## ScZr₂Zn₅ (1 0 0) surface [I4/mmm, #139], 11.1 Å film
BEEF-vdW results
work function: 4.1 eV

## CaMgIn (0 0 1) surface [Pnma, #62], 13.1 Å film
r²SCAN+SOC results
work function: 3.2 eV

## Pd2Ni, (001) film, about 12 Å thick ({110} on the underlying cubic axes), with Rh for the outermost Pd
HSE06 results
work function: 4.2 eV

## Sn₂HgS₃ (0 0 1) surface [I4/mmm, #139], 17.7 Å film
r²SCAN results
work function: 4.3 eV